When the Taᵢ defect in beta-trisilicon tetranitride (lowest formation energy configuration for each q) is calculated with HSE06 (remark: not checked against measurements), the transition level ε(0/+) measured from the VBM is 3.73 eV, the pressure coefficient of the energy separation from the VBM up to the (+1/0) level is 1 meV/GPa and the d(EC − ET)/dp, +1/0 level is 13 meV/GPa.
We ran r2SCAN+rVV10//rev-vdW-DF2 on Rh(111) with adsorbed CH₂C(CH)O (remark: the same calculation in rev-vdW-DF2 missed its lab check; the slab's lower magnetic state isn't used) and found that its formation energy referenced to gas-phase CH₄, H₂O and H₂ is 3.53 eV.
We ran HSE06 on r2SCAN geometries on a Zn atom (bonded to 4 O; 3.72 Å from the defect) at an O vacancy (charge 0; the missing O was bonded to 1 In, 1 Ga and 2 Zn; nearest metals Ga at 1.8 Å, Zn at 1.9 Å, Zn at 2.4 Å, In at 2.5 Å and In at 3.4 Å) in a-In–Ga–Zn–O with cation ratio In:Ga:Zn = 3:1:2 (remark: such values missed their lab check; a learned potential made the glass) and found that its C_Q(⁶⁷Zn) is -29.0 MHz.
We ran HSE06 on r2SCAN geometries on an O atom (bonded to 1 In and 2 Ga; 2.60 Å from the defect) at interstitial H (charge -1; as H on metal; nearest metals Ga at 1.6 Å, In at 2.2 Å, Ga at 3.0 Å, Zn at 3.0 Å and Ga at 3.3 Å) in a-In–Ga–Zn–O with cation ratio In:Ga:Zn = 2:3:1 (remark: such values missed their lab check; a learned potential made the glass; usually not the lowest form at this charge; includes a lasting rearrangement of the glass) and found that its C_Q(¹⁷O) is 5.88 MHz.